Calculated properties

[r²SCAN] Na2LiF3 (Immm): energy offset between the first and second valence bands = 0.00 eV
[r²SCAN] LiGa(CO3)2 (R-3): energy offset between the first and second valence bands = 0.01 eV
[r2SCAN+rVV10] C14H21NO (P2_1): energy offset between the first and second valence bands = 0.00 eV
[r2SCAN+rVV10] Cs3CdI5 (Pnma): energy offset between the first and second valence bands = 0.00 eV
[r²SCAN] Ru2Si3 (ruthenium sesquisilicide) (Pbcn): energy offset between the first and second valence bands = 0.41 eV
[r2SCAN+rVV10] Bi2SbS4Cl (C2/m): energy offset between the first and second valence bands = 1.43 eV
[r2SCAN+rVV10] Fr2KYAt6 (Fm-3m): energy offset between the first and second valence bands = 0.00 eV
[r2SCAN+rVV10] C8H8K2O8Zn (C2/c): energy offset between the first and second valence bands = 0.00 eV
[r²SCAN] BiCrO4F (C2/m): energy offset between the first and second valence bands = 0.34 eV
[r2SCAN+rVV10] Cs2AgSbCl6 double perovskite (Fm-3m): energy offset between the first and second valence bands = 1.18 eV
[r2SCAN+rVV10] CdBrCl (R3m): energy offset between the first and second valence bands = 0.00 eV
[r2SCAN+rVV10] C8H8N2 (P2_12_12_1): energy offset between the first and second valence bands = 0.00 eV